Simulation summary

| Compound | Case | Functional | Remark | Result |
|---|---|---|---|---|
| θ-CuGa2 | - | RPBE + Boltzmann transport with electron-phonon scattering | the same calculation in r2SCAN missed its lab check on Hall coefficients for a constant mean free path | ordinary weak-field Hall coefficient at 295 K (negative if electron-like) (field along a) -0.232 ×10⁻¹⁰ m³/C; ordinary weak-field Hall coefficient at 295 K (negative if electron-like) (field along c) -0.249 ×10⁻¹⁰ m³/C; ordinary weak-field Hall coefficient at 295 K (negative if electron-like) (averaged over directions) -0.238 ×10⁻¹⁰ m³/C; phonon-limited Hall mobility at 295 K (from the means over directions) 2.7 cm²/(V s) |
| Br2 adsorbed on bare Ir(111) | coverage 0.98 per nm², reacted: split into 2 × Br (on Ir), 1 Br-Br bond opened | vdW-DF2 | the same calculation in r2SCAN+rVV10 missed its lab check | reactive adsorption energy from the gas (negative if exothermic) -2.67 eV |
| cubic SnP | - | r2SCAN meta-GGA | not checked against measurements | squared Drude plasma energy 77.6 eV² |
| perovskite SrTiO3 with 1 In and 1 Nb both substituting for Ti per 4 formula units | minimum-energy configuration among those sampled, fully optimized, P1 symmetry, a ≤ b ≤ c in pseudocubic notation | r²SCAN+rVV10 | not checked against measurements; functionals disagree on how polar it is; omits the quantum motion that keeps real SrTiO3 non-polar; includes local shifts around the defects | mean polar displacement of Ti along a 0.076 Å; mean polar displacement of Ti along b 0.077 Å; mean polar displacement of Ti along c 0.023 Å |
| EtOH adsorbed on AlN(0001), with NH2 on three in four of the top Al atoms and NH3 on the rest | not dissociated, surface concentration 1.00E14 cm-2 | ωB97M-V//r²SCAN+rVV10 | not checked against measurements; the slab has an unscreened polarization field | adsorption energy (negative if bound) -0.46 eV |
| H at an interstitial site in amorphous In-Ga-Zn oxide (In:Ga:Zn = 2:3:1 at. ratio) | 174-atom supercell, sample 1 | HISS + transition-state theory with r²SCAN prefactors | a learned potential made the glass; the activation energy is too high, to judge by measurements | activation energy of the defect's diffusivity (charge +1, 100 to 400 °C) 1.34 eV; log10 of the diffusivity's Arrhenius prefactor in cm²/s (charge +1, 100 to 400 °C) -0.7 |
| Si36N22C28H54 model of a-SiCN:H at 39 at% H | one H2O molecule, site of lowest insertion energy in one supercell, nearest atom of the unperturbed glass 2.09 Å from its center, tightest contact H–N 1.90 Å, thermal motion neglected | r²SCAN+rVV10 | the glass is a bond-switching model; for the intact gas, which may also react with the glass | Bader charge of the molecule -0.04 e; longest bond length in the molecule 0.987 Å; largest displacement of an atom of the glass 0.09 Å; strain energy of the glass 0.05 eV |
| hydroxyl-covered monoclinic HfO2(-111) with OH densities of 2.3 nm⁻² (terminal) and 2.3 nm⁻² (bridging) | C atom (in C6H17HfN2O; bonded to 2 H, N and C; one of 2 alike) of the adsorbed product of the step O-Hf(NEtMe)3* + H2O → O-Hf(NEtMe)2(OH)* + HNEtMe (earlier: Hf(NEtMe)4 binds at O-H and loses NEtMe as HNEtMe), areal coverage of 0.76 per square nanometer | PBEsol ΔSCF on r²SCAN+rVV10 geometries | not checked against measurements; the product may have lower forms | core-level C 1s binding-energy shift (relative to C bonded to 2 H, N and C in gaseous Hf(NEtMe)4) -0.08 eV |
| surface reaction TiI4* + AlH2* → AlH2I* + TiI3* on the Al-terminated γ-TiAl(110) surface | - | harmonic transition-state theory on RPBE//rev-vdW-DF2 | a bond is so stretched that an adsorbate may be little more than its pieces; may include the slab's own magnetism; the path may rise further; only an estimate, as no saddle converged | log10 of the backward rate constant in s⁻¹ (300 °C, per site at unit coverages) 0.4 |
| initially bare TiN(100), then modified (N replaced by 3 Cl: 2.8 per nm²) | recoil ejection of Cl from the surface, single trajectory, topmost Cl bonded to 2 Ti atoms of the slab and given 6.832 eV of kinetic energy along the outward normal, 0.71 nm² supercell, T = 0 K | r²SCAN molecular dynamics | the fragment may still share charge with the slab where its flight was stopped | greatest force pulling the Cl back 1.68 eV/Å; rise of the Cl at the greatest force 1.42 Å; angle of its flight from the normal (as the Cl comes clear) 37 degrees; kinetic energy of its lateral motion (as the Cl comes clear) 0.69 eV; kinetic energy of the slab (as the Cl comes clear) 0.36 eV; largest displacement in the slab (as the Cl comes clear) 0.57 Å |
| H2O* + O* → 2 OH* on the Al/Ni-terminated NiAl(110) surface | - | harmonic transition-state theory on r²SCAN+rVV10//rev-vdW-DF2 | the same calculation in rev-vdW-DF2 missed its lab check on barriers | log10 of the forward rate constant in s⁻¹ (200 °C, per site at unit coverages) 10.0; log10 of the forward rate constant in s⁻¹ (300 °C, per site at unit coverages) 10.3; log10 of the forward rate constant in s⁻¹ (400 °C, per site at unit coverages) 10.6; log10 of the backward rate constant in s⁻¹ (300 °C, per site at unit coverages) 8.8 |
| strontium-doped wurtzite ZnO (25% of cation sites) | cell and ions relaxed to zero stress, one Zn36Sr12O48 SQS cell, single ferroelectric domain | r²SCAN+rVV10 | not checked against measurements | elastic constant C11 131 GPa; elastic constant C12 86 GPa; elastic constant C13 83 GPa; elastic constant C33 145 GPa; elastic constant C44 24 GPa |
| one F atom replacing one O atom in amorphous In-Zn oxide (In:Zn atomic ratio 1:3) | fourfold O site in the pristine host with Zn at 2.02 Å and In at 2.11, 2.11 and 2.45 Å, EF = EC, ½F2 and ½O2 as references | DD-PBE0 | a learned potential made the glass; not checked against measurements; one site in one model | formation energy (charge +1) -1.03 eV |
| wurtzite GaN with Sr on 8.33% of the cation sites and Ti on 8.33% of the cation sites | stress-free, one quasi-random Ga40Sr4Ti4N48 cell | r²SCAN+rVV10 | - | effective coordination number of Ga 3.9; mean bond length of Ga 1.952 Å; effective coordination number of Sr 4.0; mean bond length of Sr 2.384 Å; effective coordination number of Ti 4.0; mean bond length of Ti 1.951 Å |
| reaction Mo(PhEt)2* → Mo(PhEt)* + PhEt* on Mo(110) precovered with 9.1 H per nm² | 1.75 nm² cell, PhEt: ethylbenzene | RPBE//rev-vdW-DF2 | the path may rise further; only an estimate, as no saddle converged; the reactant is unbound in this method, so this means little | activation barrier from the adsorbed reactant 1.23 eV |
| hydroxylated m-ZrO2(-111) with 4.5 bridging OH/nm² | band of the Si-O stretch of O bonded to Si and two Zr (mixed with the skeletal bend at Si bonded to three C and O; one mode per cell) at the reacting site after the step O-H* + SiMe3(NMe2) → O-SiMe3* + HNMe2, 1.3 nm² surface cell | DFT (PBEsol) | not checked against measurements; the product may have lower forms; rough, from few k-points | infrared intensity (per cell, summed over both in-plane directions) 1.7 km/mol |
| reaction SiH2I2* → SiH2I* + I* on Si-terminated ZrSi2(021) (axes c < a < b) | - | optB88-vdW//rev-vdW-DF2 | the same calculation in rev-vdW-DF2 missed its lab check | activation barrier from the adsorbed reactant 0.05 eV; energy of the transition state relative to the gas-phase reactant -0.68 eV |
| a-InGaZnO (In:Ga:Zn = 2:1:1) | O atom (neighbours Zn at 1.98 Å (which has 5 O), In at 2.07 Å (6 O), In at 2.08 Å (4 O); 2.6 Å from the defect) at an O vacancy holding one H (charge 0; as H on metal; the missing O was bonded to 3 In and 1 Zn; nearest metals Ga at 1.7 Å, In at 1.8 Å, In at 2.3 Å, Zn at 2.9 Å and In at 3.6 Å) | r2SCAN meta-GGA | not checked against measurements; a learned potential made the glass; this form is never the stable one in HSE06 | isotropic ¹⁷O hyperfine coupling -49.0 MHz; principal ¹⁷O hyperfine value (smallest in size) -36.7 MHz; principal ¹⁷O hyperfine value (middle in size) -37.4 MHz; principal ¹⁷O hyperfine value (largest in size) -73.0 MHz |
| surface decomposition of Al(CH3)3Cl* to Al(CH3)3* + Cl* on the Al termination of Al3Ta(110) | - | RPBE//rev-vdW-DF2 | this method puts whole depositions too far uphill | reaction energy (each species adsorbed separately) -0.15 eV |
| Zn-decorated Σ5(001) twist GB in fcc-Cu | substitutional solute on the Cu site, 3.13 atoms nm⁻² | PBEsol + Landauer transport | the same calculation in r2SCAN missed its lab check on pure metals' clean boundaries; may not be converged | specific resistance added to the clean boundary's 0.007 fΩ m²; specific resistance 0.167 fΩ m²; mean electron reflection probability 15.7 %; Landauer conductance per area 0.9367 ×10¹⁵ S/m² |
| a-InGaZnO (In:Ga:Zn = 5:1:6) | O atom (neighbours In at 2.10 Å (which has 4 O), Zn at 2.14 Å (5 O), In at 2.16 Å (5 O), Zn at 2.24 Å (5 O)), defect-free, melt-quenched sample 2 | r²SCAN ΔSCF | not checked against measurements; a learned potential made the glass | core-level O 1s binding-energy shift (relative to its element's mean in the defect-free film) 0.06 eV |
| Ti(N(CH3)2)4 adsorbed on Si-terminated C54-TiSi2(111) precovered with 8.8 Si per nm² | supercell area of 1.82 nm² | optB88-vdW//rev-vdW-DF2 | the same calculation in rev-vdW-DF2 missed its lab check on clean surfaces; the search may have missed a lower arrangement of the layer | adsorption energy (negative if bound) -1.80 eV |
| gas-phase electron-impact dissociative ionization e + TiClI → TiCl⁺ + I + 2e | - | PBE0-D3(BJ)//ωB97X-D3(BJ) | not checked against measurements | thermochemical threshold energy at 0 K 10.62 eV |
| P(OMe)3 adsorbed on α-cristobalite SiO2(101) with 4.9 single silanols per nm² | not dissociated, surface concentration 0.61E14 cm-2 | ωB97M-V//r²SCAN+rVV10 | the same calculation in r2SCAN+rVV10 missed its lab check | adsorption energy (negative if bound) -0.83 eV |